Simulation summary

Formula & Space group & Case & Theory & Remark & Result \\
\hline
YOsO4 & P-1 & - & DFT-HSE06 & - & computed energy gap 2.1 eV \\
tetragonal Ni$_{5}$N (001) surface & No. 87 & non-spin-polarized & DFT-r2SCAN & - & electron work function 4.9 eV \\
monoclinic WTa$_{2}$O$_{8}$ & No. 8 & - & DFT-HSE06 & - & computed direct gap E$_{g}$^dir 3.54 eV \\
Zr3O4NF & Amm2 & - & DFT-HSE06 & - & computed energy gap 3.3 eV \\
CuTe & P-3m1 & no spin & r2SCAN+rVV10 & - & computed energy gap 0.0 eV \\
orthorhombic CuNi$_{4}$SrSi$_{3}$ & No. 63 & - & DFT-r2SCAN & - & mass density 6.09 g/cm³; decomposition energy ΔE$_{d}$ (compound minus competing phases) 7 meV/atom; cohesive energy 4.78 eV per atom; total DOS at the Fermi energy 0.38 per eV per atom \\
monoclinic Al$_{4}$Mn$_{3}$WSi$_{4}$ & No. 12 & - & DFT-r2SCAN & the magnetic order is undecided & magnetic moment per atom 0.0 μB per atom \\
orthorhombic BaNaB$_{11}$C & No. 44 & - & diffusion Monte Carlo on cohesion (with LDA's fixed nodes, against r2SCAN+rVV10) & - & ΔE$_{coh}$ (DMC − DFT) -0.28 eV per atom \\
orthorhombic MnNb$_{3}$C & No. 63 & - & DFT-r2SCAN & - & modulus of rigidity 101 GPa; Young's modulus of elasticity 251 GPa \\
triclinic WVScO$_{7}$ & No. 1 & - & r2SCAN+rVV10 & - & mass density 5.12 g/cm³; decomposition energy ΔE$_{d}$ (compound minus competing phases) 54 meV/atom; cohesive energy 6.54 eV per atom \\
PtTiF7 & P1 & - & r2SCAN+rVV10 & - & mass density 5.32 g/cm³; decomposition energy ΔE$_{d}$ (compound minus competing phases) 35 meV/atom; cohesive energy 4.52 eV per atom \\
orthorhombic FeCu$_{3}$O$_{3}$ & No. 29 & - & r2SCAN+U & - & average volume per atom 14 Å3/atom \\
Y5Pt2Bi & I4/mcm & - & DFT-r2SCAN & - & computed energy gap 0.0 eV \\
rhombohedral Sn$_{2}$In$_{2}$BaSb$_{2}$ (01-15) surface & No. 166 & - & r2SCAN+rVV10 & - & surface energy per unit area 0.6 J m⁻² \\
hexagonal Mn$_{3}$Mo$_{2}$W$_{2}$ & No. 191 & - & DFT-PBEsol & - & average volume per atom 13 Å3/atom \\
MnFe2Pd & P63/mmc & - & DFT-r2SCAN & - & average volume per atom 14 Å3/atom \\